Simulation summary

- reaction TiCpCl3* → TiCl3* + (Cp)* on Al-terminated γ-TiAl(110) precovered with 3.7 CH3CH(CH2)CH3 per nm², 1.37 nm² surface supercell: RPBE//rev-vdW-DF2 (remark: the surface itself rearranges; the layer rearranges into a higher form than its reference, and a lower one may exist; may include a further rebuilding of the surface; no saddle, and the path may rise further) barrier along the proposed path, relative to the gas-phase reactant 4.03 eV